Relaxed structures from a DFT study of these cases:
- an O vacancy with added 2 H near the interface of amorphous Al2O3 on β-Ga2O3(-201)
- an O vacancy near the interface of amorphous Al2O3 on β-Ga2O3(-201)

They can include metastable forms and reference structures, such as a clean host or a free molecule. Learned potentials proposed many of the starting structures, and made any amorphous part.

A periodic cell (Al48Ga60H2O161, charge +4), relaxed in r2SCAN:
271
Lattice="10.5862 0 0 0.3246 10.5813 0 0 0 25.3893" pbc="T T T"
Al 0.409 9.89 0.112
Ga 3.623 6.684 0.24
Ga 5.878 8.646 0.167
Ga 7.698 0.044 0.395
Ga 1.73 4.283 0.554
Ga 10.024 2.138 0.738
O 3.415 4.854 0.829
O 5.393 6.931 0.805
O 6.99 1.694 0.871
O 0.38 5.51 1.043
O 1.147 2.63 1.095
O 7.532 9.025 1.056
O 4.722 9.977 1.099
O 9.472 0.434 1.157
O 6.148 4.118 1.231
O 8.362 6.162 1.189
O 3.939 1.889 1.33
O 8.912 3.47 1.299
O 2.539 7.717 1.279
O 10.441 8.503 1.319
O 1.766 10.43 1.346
Ga 6.409 5.936 2.106
Ga 4.33 3.793 2.206
Ga 8.657 8.028 2.243
Ga 3.156 9.252 2.212
Ga 1.025 7.208 2.324
Ga 2.091 1.599 2.372
Ga 7.329 2.933 2.442
Ga 9.399 4.995 2.53
Ga 4.912 0.767 2.587
Ga 10.823 10.086 2.715
O 2.779 3.215 3.221
O 4.93 5.322 3.202
O 7.102 7.369 3.191
O 5.57 2.484 3.293
O 7.69 4.63 3.343
O 9.9 6.737 3.279
O 3.23 0.35 3.375
O 0.548 1.118 3.442
O 2.09 6.005 3.398
O 4.29 8.182 3.391
O 1.476 8.825 3.447
O 9.215 9.467 3.448
O 6.471 10.252 3.421
O 8.356 1.76 3.501
O 10.559 3.905 3.515
Ga 3.768 6.515 4.027
Ga 1.661 4.37 4.138
Ga 5.971 8.549 4.058
Ga 7.773 0.138 4.176
Ga 9.982 2.299 4.221
Ga 5.397 2.647 5.215
Ga 7.563 4.766 5.234
Ga 9.759 6.873 5.2
Ga 3.185 0.504 5.291
Ga 1.381 8.938 5.329
O 4.928 0.93 5.65
O 7.11 3.054 5.701
O 9.291 5.168 5.688
O 0.88 7.238 5.724
O 3.09 9.383 5.747
O 4.221 3.835 5.917
O 6.407 5.968 5.927
O 3.667 6.602 5.892
O 8.604 8.065 5.939
O 5.87 8.72 5.903
O 7.687 0.27 5.992
O 2.03 1.729 5.957
O 9.859 2.392 6.027
O 1.489 4.482 5.965
O 10.784 10.179 5.962
Ga 0.492 1.134 7.033
Ga 2.678 3.253 7.006
Ga 10.283 4.143 7.04
Ga 4.861 5.372 6.957
Ga 1.9 6.224 7.011
Ga 7.058 7.486 6.978
Ga 4.103 8.338 6.997
Ga 9.233 9.59 7.008
Ga 6.264 10.48 7
Ga 8.1 2.032 7.053
O 9.316 0.768 8.012
O 6.533 1.451 7.988
O 0.916 2.891 8.011
O 8.717 3.578 8.015
O 3.118 5.006 7.993
O 0.34 5.664 8.009
O 5.294 7.119 7.981
O 2.525 7.776 7.968
O 7.469 9.229 7.991
O 4.71 9.905 7.96
O 1.558 0.041 8.196
O 3.737 2.166 8.176
O 5.907 4.303 8.184
O 8.101 6.41 8.194
O 10.289 8.509 8.198
Ga 3.24 0.501 8.789
Ga 5.399 2.646 8.804
Ga 7.571 4.767 8.825
Ga 9.777 6.851 8.819
Ga 1.385 8.954 8.803
Ga 9.217 0.887 9.884
Ga 0.806 3.023 9.884
Ga 3.001 5.131 9.879
Ga 5.194 7.232 9.864
Ga 7.37 9.341 9.87
O 0.333 1.327 10.409
O 2.518 3.439 10.397
O 4.7 5.559 10.426
O 6.889 7.659 10.423
O 9.065 9.779 10.416
O 3.134 0.625 10.631
O 8.055 2.097 10.625
O 10.227 4.226 10.624
O 1.837 6.324 10.644
O 4.017 8.427 10.598
O 1.273 9.077 10.647
O 6.202 10.555 10.598
O 5.308 2.758 10.654
O 7.483 4.88 10.679
O 9.678 6.973 10.672
Ga 1.375 0.259 11.647
Ga 6.498 1.511 11.632
Ga 4.657 9.964 11.612
Ga 3.547 2.394 11.671
Ga 8.683 3.643 11.655
Ga 5.715 4.51 11.717
Ga 0.278 5.745 11.682
Ga 7.91 6.607 11.728
Ga 2.474 7.849 11.654
Ga 10.104 8.712 11.679
O 10.73 10.26 12.644
O 4.753 1.149 12.7
O 2.007 1.787 12.655
O 6.947 3.273 12.731
O 4.148 3.933 12.674
O 6.343 6.043 12.717
O 8.546 8.151 12.676
O 2.912 9.595 12.673
O 7.531 0.435 12.839
O 9.728 2.572 12.836
O 1.318 4.662 12.849
O 9.134 5.383 12.783
O 0.71 7.506 12.772
O 5.68 8.899 12.835
O 3.476 6.821 12.932
Ga 9.237 0.888 13.317
Ga 0.839 2.988 13.386
Ga 5.169 7.248 13.448
Ga 7.371 9.332 13.381
Ga 2.985 5.13 13.455
Al 2.844 9.71 14.438
Al 4.694 1.205 14.486
Al 6.9 3.355 14.519
Al 9.161 5.45 14.604
Al 0.602 7.602 14.577
O 6.319 1.73 15.003
O 4.501 10.159 15.001
O 8.55 3.825 15.117
O 0.212 5.942 15.122
O 2.213 8.201 15.141
O 1.335 0.206 15.166
O 9.114 0.961 15.171
O 0.76 2.885 15.222
O 5.679 4.492 15.211
O 7.27 9.476 15.236
O 3.558 2.294 15.341
O 2.9 5.032 15.269
O 8.034 6.642 15.319
O 5.346 7.345 15.299
O 10.027 8.715 15.376
Al 6.443 6.036 15.897
Al 7.397 0.624 15.992
Al 1.907 1.702 15.975
Al 4.081 3.88 16.082
Al 5.604 9.002 16.143
Al 10.54 10.307 16.143
Al 9.678 2.685 16.207
Al 1.376 5.128 16.426
Al 8.493 8.252 16.384
Al 2.4 8.262 16.926
O 0.122 1.323 17.13
O 7.953 2.125 17.141
O 5.812 0.103 17.234
O 10.483 4.139 17.179
O 8.77 10.122 17.184
O 6.757 8.035 17.314
O 4.007 9.029 17.268
O 2.642 4.135 17.43
O 6.923 5.211 17.386
O 1.546 6.754 17.353
O 2.662 1.016 17.527
O 1.082 9.383 17.46
O 5.09 3.477 17.687
O 9.31 7.169 17.692
Al 4.149 0.126 17.905
Al 6.96 3.384 18.074
Al 1.149 0.376 18.213
Al 8.194 5.928 18.342
Al 7.538 0.491 18.546
Al 0.322 7.442 18.616
Al 3.797 4.096 18.713
Al 10.205 4.111 18.893
O 8.45 4.232 18.991
Al 6.578 8.246 19.063
O 6.599 1.931 19.253
O 10.671 5.762 19.531
O 4.34 0.433 19.679
O 4.159 5.53 19.694
O 7.433 6.796 19.702
O 2.073 7.897 19.663
O 4.899 8.315 19.741
O 7.515 9.625 19.651
O 1.078 0.187 19.902
O 8.951 0.873 19.892
O 0.427 2.897 19.905
O 10.25 8.618 19.882
O 3.467 2.951 20.046
Al 3.58 7.148 20.113
H 8.343 1.486 20.349
Al 5.155 2.052 20.296
Al 1.917 3.12 20.845
Al 1.201 9.086 20.804
Al 8.953 9.515 20.806
Al 4.37 9.699 20.793
Al 10.592 1.305 20.85
O 5.807 3.699 21.078
Al 0.258 5.858 21.261
Al 4.982 5.28 21.365
Al 7.894 6.504 21.365
O 1.59 4.705 21.681
O 9.137 5.24 21.783
O 4.023 6.847 21.831
O 2.855 9.463 21.774
O 10.571 10.248 21.839
O 8.559 8.042 21.925
O 5.305 1.447 22.013
O 1.498 1.864 21.993
O 0.806 7.353 22.002
O 6.356 6.223 22.129
O 5.49 9.315 22.107
O 9.383 2.192 22.239
O 7.78 0.002 22.275
Al 6.116 0.058 22.741
Al 5.466 3.083 22.779
Al 8.734 3.743 22.753
O 4.189 4.395 22.787
Al 5.4 7.646 22.839
Al 9.328 0.541 23.075
Al 2.574 4.858 23.165
O 7.169 3.489 23.61
Al 3.028 9.458 23.561
Al 1.635 1.782 23.732
Al 0.92 7.42 23.726
Al 8.525 8.3 23.676
O 6.83 7.998 24.013
O 1.777 3.551 24.147
H 10.678 4.056 24.055
O 2.942 0.579 24.16
O 9.732 4.304 24.213
O 2.151 6.212 24.233
O 4.202 8.214 24.217
O 1.417 9.027 24.24
O 9.801 7.119 24.262
O 0.055 1.146 24.395
O 5.018 2.494 24.443
O 9.261 9.832 24.392
O 5.916 0.017 24.527
Al 4.407 0.954 25.199
Al 6.464 3.081 25.227
Al 9.552 5.756 25.348

A periodic cell (Al48Ga60H2O161, charge +4), relaxed in r2SCAN:
271
Lattice="10.5862 0 0 0.3246 10.5813 0 0 0 25.3893" pbc="T T T"
Al 0.5 9.941 0.134
Ga 3.638 6.703 0.237
Ga 5.888 8.671 0.17
Ga 7.723 0.068 0.389
Ga 1.741 4.309 0.54
O 7.021 1.718 0.847
Ga 10.04 2.162 0.795
O 3.427 4.874 0.827
O 5.407 6.953 0.808
O 0.397 5.543 1.036
O 7.552 9.049 1.044
O 9.503 0.442 1.136
O 1.164 2.658 1.102
O 4.727 9.995 1.128
O 6.16 4.134 1.228
O 8.379 6.194 1.187
O 3.947 1.914 1.345
O 8.922 3.498 1.307
O 2.556 7.74 1.278
O 10.469 8.543 1.306
O 1.809 10.461 1.361
Ga 6.415 5.956 2.11
Ga 4.337 3.813 2.208
Ga 8.665 8.05 2.24
Ga 3.178 9.265 2.231
Ga 1.041 7.226 2.319
Ga 2.106 1.624 2.386
Ga 7.332 2.957 2.441
Ga 9.405 5.023 2.533
Ga 4.917 0.782 2.609
Ga 10.833 10.097 2.726
O 2.79 3.236 3.231
O 4.939 5.338 3.202
O 7.112 7.389 3.188
O 5.581 2.5 3.295
O 7.694 4.655 3.341
O 9.912 6.765 3.273
O 3.236 0.371 3.393
O 0.54 1.146 3.423
O 2.1 6.023 3.396
O 4.303 8.192 3.401
O 9.22 9.487 3.442
O 6.484 10.264 3.424
O 8.366 1.776 3.487
O 10.566 3.926 3.511
O 1.488 8.842 3.45
Ga 3.777 6.527 4.036
Ga 1.666 4.391 4.142
Ga 5.984 8.563 4.067
Ga 7.781 0.158 4.179
Ga 9.984 2.324 4.225
Ga 5.402 2.662 5.223
Ga 7.566 4.782 5.237
Ga 9.762 6.889 5.201
Ga 3.191 0.517 5.31
Ga 1.387 8.948 5.338
O 4.938 0.942 5.648
O 7.12 3.066 5.694
O 9.297 5.181 5.68
O 0.885 7.247 5.72
O 3.097 9.392 5.748
O 4.222 3.848 5.917
O 6.406 5.982 5.925
O 3.669 6.611 5.896
O 8.603 8.079 5.934
O 5.874 8.733 5.908
O 7.692 0.284 5.992
O 2.028 1.742 5.957
O 9.86 2.405 6.028
O 1.49 4.495 5.966
O 10.786 10.193 5.957
Ga 0.492 1.146 7.039
Ga 2.678 3.265 7.011
Ga 10.283 4.156 7.044
Ga 4.861 5.382 6.963
Ga 1.901 6.234 7.016
Ga 7.059 7.497 6.982
Ga 4.104 8.348 7.004
Ga 9.234 9.602 7.01
Ga 6.267 10.491 7.005
Ga 8.101 2.044 7.058
O 9.317 0.777 8.013
O 6.533 1.464 7.985
O 0.915 2.901 8.012
O 8.717 3.592 8.011
O 3.117 5.014 7.995
O 0.339 5.676 8.008
O 5.294 7.126 7.982
O 2.522 7.787 7.966
O 7.47 9.238 7.991
O 4.709 9.918 7.957
O 1.561 0.047 8.191
O 3.74 2.171 8.171
O 5.91 4.308 8.18
O 8.102 6.415 8.187
O 10.29 8.514 8.19
Ga 3.24 0.51 8.794
Ga 5.399 2.654 8.809
Ga 7.571 4.776 8.83
Ga 9.775 6.861 8.822
Ga 1.382 8.963 8.804
Ga 9.209 0.89 9.89
Ga 0.801 3.026 9.889
Ga 2.996 5.13 9.885
Ga 5.188 7.234 9.87
Ga 7.362 9.344 9.874
O 0.33 1.327 10.403
O 2.516 3.436 10.395
O 4.697 5.557 10.423
O 6.887 7.656 10.416
O 9.061 9.777 10.408
O 3.129 0.628 10.633
O 8.045 2.101 10.621
O 10.218 4.226 10.623
O 1.829 6.325 10.641
O 4.007 8.431 10.591
O 1.26 9.078 10.644
O 6.192 10.559 10.593
O 5.302 2.759 10.655
O 7.477 4.88 10.681
O 9.67 6.972 10.67
Ga 1.361 0.26 11.649
Ga 6.491 1.511 11.637
Ga 4.649 9.965 11.615
Ga 3.542 2.391 11.678
Ga 8.676 3.64 11.661
Ga 5.709 4.509 11.72
Ga 0.269 5.745 11.684
Ga 7.9 6.605 11.731
Ga 2.465 7.85 11.65
Ga 10.093 8.714 11.681
O 10.714 10.265 12.643
O 4.749 1.147 12.706
O 1.998 1.785 12.654
O 6.939 3.27 12.733
O 4.141 3.933 12.67
O 6.332 6.043 12.715
O 8.538 8.149 12.672
O 2.892 9.589 12.658
O 7.527 0.431 12.831
O 9.721 2.566 12.839
O 1.31 4.656 12.842
O 9.122 5.375 12.785
O 0.696 7.501 12.767
O 5.681 8.891 12.82
O 3.47 6.82 12.925
Ga 9.223 0.887 13.344
Ga 0.831 2.984 13.39
Ga 2.977 5.13 13.448
Ga 7.367 9.332 13.382
Ga 5.16 7.25 13.452
Al 2.81 9.7 14.422
Al 4.687 1.181 14.502
Al 6.887 3.34 14.524
Al 9.144 5.432 14.609
Al 0.579 7.592 14.573
O 6.314 1.722 15.016
O 4.467 10.128 14.956
O 8.534 3.808 15.129
O 0.198 5.927 15.114
O 2.19 8.189 15.124
O 1.307 0.193 15.159
O 9.088 0.969 15.193
O 0.754 2.876 15.224
O 5.668 4.48 15.215
O 7.272 9.455 15.231
O 3.546 2.272 15.349
O 2.889 5.009 15.257
O 8.018 6.624 15.317
O 5.332 7.338 15.3
O 10.006 8.708 15.37
Al 6.426 6.028 15.9
Al 1.889 1.678 15.978
Al 7.329 0.594 16.063
Al 4.072 3.86 16.08
Al 5.578 9.011 16.134
Al 9.668 2.662 16.208
Al 10.504 10.299 16.152
Al 1.369 5.1 16.407
Al 8.472 8.248 16.37
Al 2.391 8.249 16.907
O 5.705 0.082 17.101
O 0.113 1.305 17.137
O 7.972 2.115 17.207
O 10.476 4.122 17.17
O 8.764 10.131 17.201
O 1.553 6.73 17.324
O 6.762 8.041 17.303
O 3.979 9.007 17.261
O 2.644 4.136 17.427
O 6.898 5.216 17.402
O 2.634 0.997 17.526
O 1.061 9.354 17.456
O 5.087 3.463 17.694
O 9.313 7.155 17.672
Al 4.123 0.113 17.884
Al 6.952 3.394 18.104
Al 1.131 0.342 18.223
Al 8.179 5.942 18.338
Al 0.341 7.391 18.561
Al 7.78 0.639 18.674
Al 3.8 4.112 18.708
Al 10.2 4.102 18.882
O 8.45 4.261 18.999
Al 6.623 8.314 19.042
O 6.606 1.946 19.276
O 10.717 5.738 19.506
O 2.15 7.885 19.644
O 7.557 9.675 19.645
O 4.339 0.447 19.655
O 4.217 5.539 19.679
O 7.472 6.858 19.694
O 4.951 8.349 19.73
O 1.139 0.143 19.919
O 9.077 0.704 19.897
O 0.426 2.878 19.881
O 10.341 8.518 19.862
O 3.462 2.974 20.041
Al 3.656 7.16 20.078
Al 5.131 2.069 20.269
Al 9.109 9.535 20.611
Al 10.552 1.276 20.775
Al 1.904 3.106 20.833
Al 1.276 9.045 20.791
Al 4.384 9.717 20.774
O 5.815 3.713 21.083
Al 0.295 5.878 21.232
Al 5.025 5.307 21.359
Al 7.932 6.614 21.356
H 7.71 1.057 21.546
O 1.598 4.703 21.673
O 9.161 5.331 21.784
O 4.07 6.876 21.808
O 2.886 9.462 21.783
O 8.539 8.208 21.908
O 10.532 10.234 21.854
O 5.202 1.487 22.008
O 1.512 1.85 21.981
O 0.843 7.368 21.994
O 6.403 6.264 22.117
O 5.513 9.348 22.101
O 7.678 0.439 22.303
O 9.446 2.266 22.283
Al 8.743 3.811 22.739
Al 5.988 0.136 22.796
Al 5.454 3.12 22.776
O 4.215 4.45 22.802
Al 5.424 7.668 22.829
Al 9.418 0.625 23.101
Al 2.582 4.872 23.153
O 7.172 3.533 23.595
Al 3.049 9.471 23.562
Al 1.665 1.797 23.71
Al 0.937 7.444 23.716
Al 8.534 8.327 23.674
O 6.843 8.018 24.012
O 1.796 3.562 24.141
H 10.67 4.088 24.053
O 2.962 0.59 24.165
O 9.734 4.364 24.21
O 2.158 6.227 24.226
O 4.22 8.228 24.214
O 1.434 9.046 24.241
O 9.812 7.171 24.255
O 9.147 9.928 24.303
O 0.117 1.12 24.41
O 5.037 2.5 24.443
O 5.869 0.013 24.551
Al 4.399 0.977 25.229
Al 6.485 3.108 25.214
Al 9.571 5.804 25.346

A periodic cell (Al48Ga60H2O161, charge +3, net moment 1 μB), relaxed in r2SCAN:
271
Lattice="10.5862 0 0 0.3246 10.5813 0 0 0 25.3893" pbc="T T T"
Al 0.427 9.878 0.077
Ga 3.629 6.689 0.232
Ga 5.927 8.678 0.159
Ga 7.737 0.162 0.312
Ga 9.89 2.128 0.561
Ga 1.711 4.227 0.595
O 3.388 4.858 0.824
O 5.399 6.959 0.801
O 7.575 9.11 1.014
O 6.733 1.615 1.086
O 1.008 2.617 1.094
O 0.37 5.481 1.057
O 4.736 9.986 1.096
O 9.514 0.409 1.171
O 6.112 4.133 1.238
O 8.357 6.16 1.169
O 3.866 1.907 1.298
O 8.785 3.447 1.271
O 2.555 7.711 1.291
O 10.455 8.479 1.309
O 1.794 10.421 1.337
Ga 6.389 5.946 2.091
Ga 4.306 3.809 2.194
Ga 8.653 8.066 2.199
Ga 3.174 9.268 2.198
Ga 2.063 1.588 2.31
Ga 1.016 7.216 2.313
Ga 4.963 0.801 2.51
Ga 7.275 2.933 2.497
Ga 9.359 4.994 2.513
Ga 10.822 10.102 2.689
O 2.717 3.241 3.165
O 4.905 5.345 3.198
O 7.093 7.398 3.154
O 3.261 0.374 3.346
O 5.507 2.522 3.328
O 9.878 6.734 3.269
O 7.661 4.643 3.356
O 2.062 6.025 3.416
O 4.276 8.198 3.406
O 1.467 8.832 3.44
O 0.578 1.095 3.479
O 8.341 1.766 3.527
O 10.512 3.914 3.516
O 9.224 9.46 3.455
O 6.454 10.273 3.452
Ga 3.747 6.531 4.02
Ga 5.963 8.566 4.045
Ga 1.622 4.379 4.118
Ga 7.773 0.129 4.167
Ga 9.988 2.284 4.199
Ga 3.178 0.514 5.236
Ga 5.375 2.65 5.229
Ga 7.553 4.771 5.239
Ga 9.744 6.885 5.17
Ga 1.37 8.95 5.307
O 4.905 0.942 5.686
O 7.09 3.063 5.716
O 9.275 5.188 5.702
O 0.856 7.258 5.734
O 3.071 9.406 5.753
O 4.206 3.847 5.928
O 6.396 5.972 5.935
O 3.651 6.614 5.894
O 8.594 8.067 5.943
O 5.858 8.722 5.903
O 7.679 0.271 5.992
O 2.035 1.73 5.961
O 9.856 2.397 6.017
O 1.474 4.489 5.955
O 10.777 10.181 5.974
Ga 0.49 1.139 7.018
Ga 8.096 2.032 7.041
Ga 2.668 3.257 6.998
Ga 10.276 4.149 7.025
Ga 4.846 5.382 6.957
Ga 1.887 6.236 7
Ga 7.047 7.492 6.972
Ga 4.091 8.351 6.985
Ga 9.224 9.593 7.001
Ga 6.253 10.485 6.995
O 9.31 0.775 8.012
O 6.532 1.453 7.996
O 0.91 2.898 8.007
O 8.713 3.581 8.013
O 3.103 5.017 7.993
O 0.335 5.665 8.013
O 5.281 7.125 7.981
O 2.516 7.783 7.971
O 7.46 9.233 7.993
O 4.707 9.901 7.976
O 1.544 0.055 8.208
O 3.725 2.18 8.191
O 5.894 4.313 8.192
O 8.086 6.42 8.203
O 10.273 8.519 8.21
Ga 3.233 0.507 8.78
Ga 5.395 2.65 8.8
Ga 7.565 4.769 8.819
Ga 9.769 6.854 8.812
Ga 1.375 8.962 8.796
Ga 9.21 0.894 9.877
Ga 0.799 3.029 9.875
Ga 2.993 5.138 9.873
Ga 5.186 7.239 9.859
Ga 7.363 9.348 9.865
O 0.323 1.338 10.416
O 2.507 3.45 10.404
O 4.69 5.568 10.431
O 6.879 7.668 10.428
O 9.056 9.79 10.422
O 3.129 0.63 10.63
O 8.051 2.101 10.63
O 10.223 4.23 10.628
O 4.013 8.431 10.606
O 1.267 9.082 10.647
O 6.199 10.56 10.604
O 5.303 2.764 10.655
O 7.478 4.884 10.678
O 1.834 6.329 10.652
O 9.673 6.977 10.67
Ga 1.37 0.265 11.643
Ga 6.494 1.516 11.634
Ga 4.653 9.969 11.612
Ga 3.543 2.399 11.667
Ga 8.678 3.647 11.655
Ga 5.71 4.516 11.714
Ga 0.273 5.75 11.681
Ga 7.904 6.613 11.723
Ga 2.47 7.856 11.656
Ga 10.099 8.719 11.676
O 10.726 10.266 12.645
O 4.749 1.156 12.703
O 2.003 1.792 12.655
O 6.943 3.28 12.734
O 4.144 3.938 12.675
O 6.339 6.049 12.717
O 8.543 8.156 12.676
O 2.906 9.6 12.674
O 7.526 0.441 12.844
O 9.722 2.578 12.842
O 9.129 5.389 12.783
O 0.705 7.513 12.776
O 5.678 8.905 12.839
O 1.311 4.668 12.854
O 3.472 6.829 12.94
Ga 9.233 0.892 13.322
Ga 0.835 2.992 13.386
Ga 7.37 9.337 13.385
Ga 2.981 5.136 13.454
Ga 5.168 7.254 13.453
Al 2.84 9.714 14.439
Al 4.693 1.208 14.49
Al 6.899 3.36 14.522
Al 9.16 5.455 14.603
Al 0.6 7.607 14.581
O 6.317 1.736 15.007
O 4.497 10.162 14.995
O 8.55 3.831 15.117
O 0.21 5.946 15.123
O 2.209 8.207 15.145
O 1.334 0.215 15.163
O 9.112 0.964 15.176
O 0.759 2.893 15.223
O 5.679 4.501 15.21
O 7.276 9.478 15.241
O 3.556 2.3 15.341
O 2.899 5.037 15.268
O 8.036 6.647 15.321
O 5.35 7.353 15.304
O 10.026 8.719 15.382
Al 6.446 6.043 15.903
Al 7.386 0.627 16.01
Al 1.905 1.706 15.979
Al 4.081 3.885 16.082
Al 10.543 10.314 16.146
Al 9.676 2.69 16.211
Al 5.605 9.014 16.153
Al 1.375 5.13 16.43
Al 8.496 8.253 16.392
Al 2.396 8.268 16.934
O 0.127 1.332 17.13
O 7.962 2.136 17.138
O 5.792 0.098 17.206
O 10.486 4.143 17.185
O 8.774 10.132 17.195
O 6.767 8.038 17.32
O 4.001 9.033 17.268
O 2.647 4.138 17.429
O 6.931 5.211 17.387
O 1.543 6.756 17.352
O 2.664 1.022 17.53
O 1.085 9.399 17.454
O 5.095 3.482 17.678
O 9.317 7.164 17.697
Al 4.148 0.127 17.912
Al 6.963 3.384 18.076
Al 1.149 0.386 18.221
Al 8.204 5.922 18.347
Al 7.593 0.499 18.585
Al 0.329 7.428 18.635
Al 3.805 4.093 18.714
Al 10.214 4.103 18.903
O 8.457 4.227 18.992
Al 6.601 8.246 19.075
O 6.602 1.928 19.241
O 10.681 5.752 19.544
O 4.352 0.432 19.683
O 4.168 5.526 19.689
O 7.447 6.786 19.708
O 2.086 7.894 19.652
O 4.913 8.314 19.726
O 7.546 9.621 19.66
O 1.086 0.183 19.906
O 8.968 0.907 19.883
O 0.446 2.893 19.905
O 10.262 8.612 19.882
O 3.483 2.948 20.041
Al 3.595 7.147 20.112
Al 5.173 2.054 20.31
H 8.379 1.515 20.369
Al 1.934 3.113 20.847
Al 1.211 9.082 20.812
Al 8.974 9.49 20.846
Al 4.388 9.691 20.793
Al 10.603 1.295 20.88
O 5.824 3.697 21.079
Al 0.272 5.839 21.28
Al 4.99 5.272 21.371
Al 7.911 6.47 21.372
O 1.606 4.689 21.7
O 9.157 5.207 21.797
O 4.05 6.846 21.82
O 2.874 9.452 21.765
O 10.567 10.243 21.831
O 8.586 8 21.925
O 5.343 1.449 22.017
O 1.53 1.85 21.983
O 0.827 7.345 21.993
O 6.37 6.205 22.13
O 5.516 9.301 22.092
O 9.412 2.171 22.232
O 8.123 10.543 22.276
Al 6.135 0.046 22.741
Al 5.511 3.088 22.805
Al 8.757 3.707 22.781
O 4.207 4.379 22.789
Al 5.43 7.636 22.844
Al 9.322 0.524 23.13
Al 2.591 4.817 23.195
O 7.188 3.519 23.632
Al 3.062 9.435 23.556
Al 1.679 1.741 23.719
Al 0.945 7.397 23.722
Al 8.568 8.254 23.683
O 6.864 7.979 24.008
O 2.992 0.558 24.133
H 0.14 4.021 24.058
O 1.807 3.505 24.163
O 9.775 4.244 24.234
O 2.172 6.193 24.223
O 9.831 7.044 24.238
O 4.23 8.195 24.202
O 1.475 8.982 24.247
O 0.148 1.04 24.358
O 9.384 9.714 24.359
O 5.078 2.484 24.457
O 6.214 10.57 24.507
Al 4.428 0.958 25.196
Al 6.526 3.039 25.285
Al 9.56 5.718 25.348
